r²SCAN predicts that Ga₃Sr₃SbSi₂O₁₄ (space group P321, trigonal) has a minimum silicon–oxygen bond distance d_min of 1.60 Å, a minimum gallium–oxygen bond distance d_min of 1.83 Å, a minimum antimony–oxygen bond distance d_min of 1.98 Å and a minimum strontium–oxygen bond distance d_min of 2.52 Å.
r²SCAN with HSE06 band edges predicts that vanadium at the Mg position in T2-Al₂MgC₂ has a (2+/+) charge transition level above the VBM of 0.12 eV, a (2+/+) charge transition level below the CBM of 2.38 eV, a (+/0) charge transition level above the VBM of 0.65 eV and a donor ionization energy (+/0) of 1.84 eV.